Simulation summary

BeNbOsGa (F-43m) by PET-MAD-S 1.6+D3(BJ) (machine-learned potential) => ΔH_f -0.13 eV/atom
Ca2MgAsSb (Cmc2_1), 4 GPa by DFT-r2SCAN => a-axis length 4.350 angstrom, cell parameter along the b axis 16.06 angstrom, cell length c 7.377 angstrom, ρ 3.882 g/cc, average nearest-neighbor distance 2.761 angstrom, shortest center-to-vertex distance in the Sb coordination polyhedron 2.831 angstrom
Ca6Mg2N (Fm-3m) by DFT-HSE06 (remark: doubtful: it includes the strain energy of another functional's geometry) => ΔH_f -0.30 eV/atom
Ba2Sr2P2O (I4/mmm) by WC (remark: doubtful: it includes the strain energy of another functional's geometry) => ΔH_f -1.60 eV/atom